First-principles data

crystal  system  theory  remark  quadrupole coupling C_Q of ⁷¹Ga [MHz]
amorphous InGaZnO4  Ga atom (bonded to 5 O; 3.63 Å from the defect) at interstitial H (charge -1; as a hydroxyl; nearest metals Ga at 2.4 Å, In at 2.6 Å, Ga at 2.7 Å, Zn at 2.8 Å and In at 3.3 Å)  HSE06 on r²SCAN geometries  such values missed their lab check; a learned potential made the glass; it may ionize in a larger cell; metals trap two of the electrons, and in HSE06 such forms are almost never as stable as charge +1  18.9